Calculated properties

Calculations on a struck Sb lattice atom in antimony tritelluride (tetradymite, 140-atom cell, T = 0 K, lattice relaxed with r2SCAN+rVV10, knock-on atom with 6 Te neighbours, direction about 3° from pointing straight at one of them, 3° from pointing straight at a bonded neighbour, 54° to the c axis, 0.1 Å miss distance from the Te atom 3.0 Å ahead) with r2SCAN molecular dynamics yield a farthest excursion of the struck atom (after a recoil of 6.91 eV) of 1.06 Å, a farthest excursion of the struck atom (after a recoil of 8.29 eV) of 1.12 Å, a farthest excursion of the struck atom (after a recoil of 9.95 eV) of 1.17 Å, a farthest excursion of the struck atom (after a recoil of 11.9 eV) of 1.23 Å, a farthest excursion of the struck atom (after a recoil of 13.1 eV) of 1.26 Å and a farthest excursion of the struck atom (after a recoil of 14.3 eV) of 1.29 Å.
Calculations on Ir on Li's site in ferroelectric LiNbO3 (R3c) with r2SCAN with HSE06 band edges (remark: a charge may not be stable; a further charge may be stable) yield a lowest stable charge of -2 e.